| Formula | Symmetry | Case | Method | Remark | Result |
|---|---|---|---|---|---|
| amorphous In-Zn oxide (In:Zn = 1:3) | - | O atom (bonded to 3 In at 2.08 to 2.13 Å), defect-free, quenched sample 5 | DFT (r2SCAN) | such values missed their lab check; a learned potential made the glass | quadrupole coupling C_Q of ¹⁷O 4.33 MHz; field-gradient asymmetry η 0.21 |
| an O vacancy in amorphous In-Ge oxide (In:Ge = 5:1) | - | mean over 4 sites with 3 In around the O site, Fermi level at the conduction band minimum, against ½O2 | hybrid DFT (HSE06) | a learned potential made the glass; not checked against measurements | formation energy (charge +2) 1.95 eV |
| the aqueous cleavage of the Si-O bond of Si(NH2)(OH)2-OSiH3 (a cluster model of silicon oxynitride) by H2F3⁻ | - | 3 further explicit waters, etchant at 1 mol/L, associative path | ωB97M-V/SMD//B3LYP-D4 | this method missed its lab check; the change with temperature is unreliable; probably overstates the barrier, as another protonated group would leave first | Gibbs energy barrier at 80 °C (largest rise from the reactants or any minimum reached first) 40.5 kJ/mol; log10 of the Eyring rate per bond in s⁻¹ (80 °C, 1 mol/L of etchant) 6.9 |
| interstitial H in amorphous In-Sc oxide (In:Sc = 5:1) | - | Fermi level at the conduction band minimum, against ½H2 | DFT (r2SCAN) | a learned potential made the glass; not checked against measurements | standard deviation over sites of the formation energy (charge +1) 0.12 eV; standard deviation over sites of the formation energy (charge -1, counting only the hydride at -1) 0.32 eV |
| adsorbed CH3CHI on Mo(110) with preadsorbed O at 10.7 atoms/nm² | - | 1.12 nm² surface supercell | rev-vdW-DF2 | this method missed its lab check on clean surfaces; the layer rearranges into a higher form than its reference, and a lower one may exist; an adsorbed state may be short-lived; the layer has a lower arrangement that the search missed | formation energy (against CH4(g), HI(g) and H2(g)) 0.81 eV |
| thermal ALD of CoSi2 on Co/Si-terminated CoSi2(110) from Co(Me-amd)2, then Si2Cl6, then H2 | - | doses: 10 Pa for 2 s then 100 Pa for 10 s then 100 Pa for 10 s, with 5 s purges, Me-amd: N,N'-dimethylacetamidinate | a mean-field microkinetic model on RPBE//rev-vdW-DF2 (worse than guessing on published processes) | this model missed its lab check; the model has no sink for the precursor's carbon, so any that stays limits growth; no growth of CoSi2; that may be false, as this functional puts deposition too far uphill | net Co growth per cycle (400 °C) 0.00 atoms/nm²; net Si growth per cycle (400 °C) 0.00 atoms/nm² |
| (Ga, F) co-substituted perovskite SrZrO3 (1 Ga on Zr sites and 1 F on O sites per 8 formula units) | - | most stable configuration found, fully relaxed, P1 symmetry, pseudocubic a ≤ b ≤ c, clamped single-domain values at 0 K | DFT-PBEsol | the same calculation in r2SCAN+rVV10 missed its lab check; the cell is polar, so this may be a frozen ferroelectric's response | mean static permittivity 33.6; static permittivity along a 31.3; static permittivity along b 31.3; static permittivity along c 38.2 |
| bixbyite In2O3 | - | Ba substitutional on In (Ba_In), S6 site of the In sublattice, net charge -1, 1x10^20 defects per cm^3, ignoring scattering by free electrons and holes | PBEsol (partly with r2SCAN force constants) + T-matrix and Boltzmann transport | the same calculation in r2SCAN missed its lab check on dopants that give free carriers; the defect's scattering is probably a little low; rough, as an atom is too loosely held to be harmonic | mean phonon-defect scattering rate (0.5 THz) 0.047 ns⁻¹; mean phonon-defect scattering rate (1 THz) 4.1 ns⁻¹; mean phonon-defect scattering rate (1.5 THz) 12 ns⁻¹; mean phonon-defect scattering rate (2 THz) 35 ns⁻¹; mean phonon-defect scattering rate (3 THz) 67 ns⁻¹; mean phonon-defect scattering rate (4 THz) 59 ns⁻¹ |
| 4H-SiC | P63mc | Be on Si's site next to Mg on Si's site, 4H polytype, charge 0, spin 1, on the hexagonal site of Si and the hexagonal site of Si, about C1 symmetry, nucleus: Si with 4 C at 1.84 to 1.90 Å, 1.87 Å from the atom with the most spin | DD-PBE0 on HSE06 geometries | may be spin-contaminated; the isotropic part lacks core polarization | isotropic ²⁹Si hyperfine coupling a 14.1 MHz; axial ²⁹Si hyperfine coupling b (A∥ = a + 2b) -1.35 MHz |
| otherwise clean InP(111)A-2×2 | - | reaction C2H5* → H* + C2H4(g) (β-hydride elimination; the group's β H atom goes to a surface P atom that is bonded to its site) at two bonded surface atoms (In-C2H5 and bare P), 1.80 nm² cell | r2SCAN+rVV10 | - | H-P distance at the transition state (a bond that the reaction forms) 1.53 Å; C-H distance at the transition state (a bond that the reaction breaks) 1.69 Å; In-C distance at the transition state (a bond that the reaction breaks, shorter of two) 2.33 Å; In-C distance at the transition state (a bond that the reaction breaks, longer of two) 3.10 Å; lower bound on the transition state's imaginary frequency 677 cm-1 |
| wurtzite AlN | - | Cr substitutional on Al (Cr_Al), charge 0, spin 3/2, about Cs symmetry, nucleus: Cr with 4 N at 1.95 to 1.98 Å, part of the defect and with the most spin | hybrid DFT (HSE06) | transition-metal guests' couplings missed their lab check; the orbital term is left out, and may be large | isotropic ⁵³Cr hyperfine coupling a 22.1 MHz; axial ⁵³Cr hyperfine coupling b (A∥ = a + 2b) 4.48 MHz |
| palladium silicide (Pd2Si) | No. 189 | vacancy-assisted Ge migration, replacing palladium, with a palladium-site vacancy as its partner | DFT (r2SCAN) | this method missed its lab check | activation energy of diffusion at a fixed vacancy concentration 0.53 eV |
| O-vacancy defect in an a-In-W-O film composition of In:W = 5:1 (atomic) | - | site mean | DD-PBE0 + transition-state theory with r2SCAN prefactors | a learned potential made the glass; not checked against measurements | log10 of the lowest-barrier hop's rate per second (charge +2, the vacancy moves, at 100 °C) 4.0; log10 of the lowest-barrier hop's rate per second (charge +2, the vacancy moves, at 250 °C) 6.5; log10 of the lowest-barrier hop's rate per second (charge +2, the vacancy moves, at 400 °C) 7.9 |
| MoCl5 adsorbed on the clean Pt(111) surface | - | coverage 0.94 × 10¹⁴ cm⁻², molecular state | r2SCAN+rVV10 | this method missed its lab check | adsorption energy (negative if bound) -3.28 eV |
| adsorbate-free c(4×4)β GaAs(001) | - | reaction SbH3(g) → SbH2* + H* (dissociative adsorption) at the two atoms of one dimer (bare As and bare As), dimer located midway along its block, lateral cell area 1.28 nm² | rev-vdW-DF2//r2SCAN+rVV10 | not checked against measurements | adsorption energy before reaction (negative if bound) -0.29 eV |
| Si vacancy with added 2 H near the interface of pseudomorphic Si0.75Ge0.25 on Si(001) | - | distance from interface 1 into the Si0.75Ge0.25: 3.4 Å | DFT (r2SCAN) | one site in one model; a nearby site is lower; a lower state of another sort isn't counted; not checked against measurements | binding energy (positive if bound) relative to 2 free H atoms (charge 0 before and after) 6.03 eV; binding energy (positive if bound) relative to 2 free H atoms (charge -1 before and after) 5.97 eV; binding energy (positive if bound) relative to 2 free H atoms (Fermi level at the VBM of Si0.75Ge0.25) 6.03 eV |
| gas-phase ligand exchange Rh(CH2CHCH2)3 + Al(N(CH3)2)3 → Rh(CH2CHCH2)2(N(CH3)2) + Al(CH2CHCH2)(N(CH3)2)2 | - | - | ωB97X-D3(BJ) | - | Rh-C distance (reacting bond in the first reactant) 2.13 Å; Rh-C Mayer bond order (reacting bond in the first reactant) 1.77; Hirshfeld charge on the Rh in the first reactant 0.39 e; Al-N distance (reacting bond in the second reactant) 1.78 Å; Al-N Mayer bond order (reacting bond in the second reactant) 1.11; Hirshfeld charge on the Al in the second reactant 0.58 e |
| low-cristobalite SiO2(101) (single-silanol coverage: 4.9 nm⁻²) | - | band of the O-H stretch of hydrogen-bonded OH bonded to Hf (one mode per cell) at the reacting site before the step O-Hf(C5H5)(NMe2)(OH)* + H2O → O-Hf(C5H5)(OH)2* + HNMe2 (earlier: HfCp(NMe2)3 binds at O-H and loses NMe2 as HNMe2, then H2O replaces the grafted group's NMe2 with OH, releasing HNMe2), 1.6 nm² supercell | rev-vdW-DF2 | not checked against measurements | infrared intensity (per cell, field normal to the surface) 9.5 km/mol |
| hydroxylated α-Al2O3(0001), with 15.3 bridging OH per nm² | - | C atom (bonded to 3 H and C; one of 6 alike) of intact adsorbed In(acac)3, coverage 0.73 per nm² | HSE06 ΔSCF on r2SCAN+rVV10 geometries | not checked against measurements | core-level C 1s binding-energy shift (relative to C bonded to 3 H and C in gaseous In(acac)3) -0.86 eV |
| (0001) face of β-Si3N4 bearing 6.0 NH2 and 6.0 NH per 100 Å² | - | reaction N-H* + Ta(NtBu)(NEt2)3 → N-Ta(NHtBu)(NEt2)3* (addition across a double bond), 1.50 nm² surface cell | r2SCAN+rVV10 | charges from the smooth valence density | Bader charge of the reacting H atom at the transition state 0.53 e; Bader charge of the reacting Ta atom at the transition state 2.50 e |
| molybdenum nitride (MoN) | No. 62 | vacancy-assisted vanadium migration, replacing molybdenum, paired with a molybdenum vacancy, axes b < c < a, rich limits from the pure elements or spontaneous vacancy formation, competing compounds not considered | RPBE on r2SCAN geometries | the same calculation in r2SCAN missed its lab check; the perfect host can distort, which makes this less sure; diffusion in real samples may be far faster | activation energy of diffusion with equilibrium vacancies (Mo-rich) 2.81 eV; activation energy of diffusion with equilibrium vacancies (N-rich) 2.37 eV |
| an O vacancy near the interface of amorphous Y2O3 on amorphous SiO2 | - | 2.7 Å into the amorphous Y2O3 from interface 1, at a site bonded to 4 Y, Fermi level at the VBM of amorphous Y2O3, against O2 molecules | HISS | one site in one model; not converged with the cell's size; not checked against measurements | formation energy (charge -2) 17.33 eV |
| reaction CH3* → CH2* + H* on Si-terminated Mo3Si(110) precovered with 7.4 CH3 per nm² | - | 1.35 nm² surface supercell | harmonic transition-state theory on r2SCAN+rVV10//rev-vdW-DF2 | the same calculation in rev-vdW-DF2 missed its lab check on clean surfaces' barriers; the layer rearranges into a lower form than its reference; the layer has a lower arrangement that the search missed; the barrier may be too high, as the path starts above the reactants' lowest state | log10 of the backward rate constant in s⁻¹ (300 °C, per site at unit coverages) 6.9 |
| non-crystalline HfAl2O5 | - | reaction Hf-O + HCl → Hf-Cl + H-O of one molecule with one Hf-O bond, on average for 3 bonds taken as representative | rev-vdW-DF2 on r2SCAN+rVV10 geometries | the same calculation in r2SCAN+rVV10 missed its lab check on reaction energies; a learned potential made the glass; the search is unsure in glasses with a metal; many such bonds gave no path; at some sites the attacked bond doesn't fully break | reaction energy (from the free gas and the empty glass, negative if favourable) 1.87 eV |
| In-Zn-O in the amorphous phase (In:Zn at. ratio 1:5) | - | Zn atom (bonded to 4 O; 3.90 Å from the defect) at interstitial H (charge -1; as H on metal; nearest metals Zn at 1.7 Å, Zn at 1.7 Å, Zn at 2.9 Å, Zn at 3.1 Å and Zn at 3.2 Å) | HSE06 on r2SCAN geometries | such values missed their lab check; a learned potential made the glass; usually not the lowest form at this charge | quadrupole coupling C_Q of ⁶⁷Zn -26.7 MHz |
| gaseous Nb(NtBu)F | - | name: (tert-butylimido)fluoroniobium | CCSD(T)//ωB97X-D3(BJ) | not checked against measurements | vertical ionization energy 7.01 eV; adiabatic ionization energy 6.79 eV; vertical electron affinity 1.06 eV |
| (Ga, Sb) co-doped rutile TiO2 with 1 Ga and 1 Sb on Ti sites in 16 formula units | - | most favourable arrangement found, vanishing stress tensor, Fmm2, reference rutile cell axes with a ≤ b | DFT (LDA) | not checked against measurements | lattice constant a 4.559 Å; lattice constant b 4.559 Å; lattice constant c 2.932 Å; volume per formula unit 30.47 Å³; largest deviation of a cell angle from 90° 0.1 degrees |
| rutile SnO2(110) after hydroxylation to 4.7 terminal and 4.7 bridging OH per nm² and Br exchange of 7.0 OH per nm² | - | removal of one surface atom as SnBr4(g), surface unit cell of 1.29 nm² | HSE06//r2SCAN+rVV10 | not checked against measurements; an upper bound; sensitive to the slab's thickness | removal energy (at the easiest site found, with any ligands taken from the surface) 3.26 eV |
| one Cu dopant at a first-layer Ru lattice site of the Ru(10-11) slab | - | - | BEEF-vdW on rescaled rev-vdW-DF2 geometries | the same calculation in rev-vdW-DF2 missed its lab check on pure metals | substitution energy (Cu taken from solid Cu, Ru returned to solid Ru) -0.17 eV; segregation energy (from the like site 4.4 Å deep, negative if this site is favored) -1.02 eV |
| zinc blende GaN with Li on 8.33% of the cation sites and Ta on 8.33% of the cation sites | - | stress-free, one quasi-random Ga40Li4Ta4N48 cell | r2SCAN+rVV10 | - | volume per cation site 23.12 Å³ |
| the aqueous conversion of [Mn(H2PO4)(H2O)5]²⁺ (octahedral, quintet, ligand bound by 1 phosphoryl O, protonated at phosphoryl O ×2) to [Mn(H3PO4)(OH)(H2O)4]²⁺ (octahedral, quintet, ligand bound by 1 phosphoryl O, protonated at phosphoryl O ×3) | - | balanced by liquid water; ligand, in any protonation state: phosphate | PBE0-D3(BJ)/SMD//B3LYP-D4 with no outer waters | not checked against measurements | standard Gibbs energy change at 25 °C 1.8 kJ/mol |
| amorphous InGaZnO4 surface at a coverage of 6.9 OH per nm² | - | surface O atom (bonded to Ga, and to Mo of the adsorbate; 1.3 Å below the adsorbate-free surface's top heavy atom; one of 2 alike) beside the adsorbed product of the step O-H* + O-MoF5* → (O)2MoF4* + HF (earlier: MoF6 binds at O-H and loses F as HF), adsorbed at an areal density of 0.86/nm² | r2SCAN on r2SCAN+rVV10 geometries | one small patch, and a learned potential made the glass; the surface is metastable, as it has a lower form; the product may have lower forms; less sure, as electrons probably drifted into a level that the hole pulls down | Bader charge of O (with the core hole, counting its charge) -0.61 e |